Computed values

Compound; Space group; Case; Method; Result
Ca3SrGeSi (0001); R-3m, #166; slab: large; the study of adsorption in HSE06 (starting from r2SCAN's structures); "adsorption energy of O by HSE06 -0.86 eV; adsorption energy of S by HSE06 -2.19 eV; adsorption energy of O less that of S by HSE06 1.32 eV"
HgBaSe2; Pca21, #29; -; DD-r2SCANH with spin-orbit coupling; excess of the least direct gap over the band gap by DD-r2SCANH 0.00 eV